When In$_{4}$SeS$_{5}$ (Cm, monoclinic) is calculated with r2SCAN+D3(BJ)-ATM, the volume per atom is 23.6 Å³/atom.

When Ge4SSeTe2 (R3m) is calculated with DFT (PBEsol) (remark: doubtful: it relaxed to a cell whose proportions differ from the given one's by over 8%), the volume per atom is 22.9 Å³/atom.

We ran DFT-LDA on B1 GaSb and found that its volume per atom is 22.5 Å³/atom.

When Al$_{4}$PAs$_{2}$Sb (R3m, rhombohedral) (6 GPa) is calculated with PET-OMAD-S (machine-learned potential), the volume per atom is 21.9 Å³/atom.